Calculations on PdPtCu6 (P4/mmm) with DFT (r2SCAN) yield a shear modulus of 57.5 GPa, a Young's modulus of 156 GPa, a Poisson ratio of 0.36, a density of 11.4 g/cm³, a hydrostatic bulk modulus of 179 GPa and a universal anisotropy index of 1.3.
Calculations on Ca<sub>2</sub>MgFe(CO<sub>3</sub>)<sub>4</sub> (P-1, triclinic) with r2SCAN+U yield a shear modulus of 35.3 GPa, a Young's modulus of 94.8 GPa, a Poisson ratio of 0.34, a density of 3.08 g/cm³, a hydrostatic bulk modulus of 95.4 GPa and a universal anisotropy index of 3.0.